Simulation summary

According to PBEsol ΔSCF on r²SCAN+rVV10 geometries, a surface W atom (bonded to 10 W, and to Al of the adsorbate; level with the adsorbate-free surface's top heavy atom; one of 4 alike) beside the adsorbed product of the step AlMe2* → AlMe* + Me* (earlier: AlMe3 monomer dissociates at its bond to Me) on pristine W(110) (adsorbate coverage of 0.88 per nm²) (remark: its lab check passed, but had no case like this; the product may have lower forms) has a W 4f7/2 binding energy (referenced to the Fermi level, calibrated to one measured line) of 30.98 eV and a W 4f7/2 relative binding energy (substrate line set to zero) of -0.41 eV.

According to LAK ΔSCF on r²SCAN geometries, a W atom (bonded to 2 Al at 2.56 to 2.61 Å and 10 W at 2.64 to 3.25 Å; in the electrode's outer plane) in a stack of W(110)/a-Al2O3/W(110) (remark: atoms' shifts narrowly missed their lab check; one small model of the interface; the stack has a lower, rebuilt form) has a W 4f7/2 BE (vs. E_F, calibrated to one measured line) of 30.52 eV and a relative W 4f binding energy (mean line inside the electrode set to zero) of -0.66 eV.